Computed values

Within DFT (r2SCAN), In4Se5S3 in Cm, monoclinic (Cm-type order, 40% pairs of dissimilar atoms) (remark: doubtful: it includes the strain energy of another functional's geometry) is found to have an E_f of -0.5 eV atom⁻¹.